Si5C (Cmc21) by r2SCAN => unit-cell edge length a 3.564 Å, b-axis lattice constant 9.807 Å, lattice parameter c 12.23 Å
pyrite-type PdN2, Ir dopant on a Pd site (Ir(Pd)), site fraction 1/16 by r2SCAN => unit-cell edge length a 4.957 Å, average nearest-neighbor distance at the 6-coordinate dopant site 2.099 Å, relative change in volume per atom -3.456 %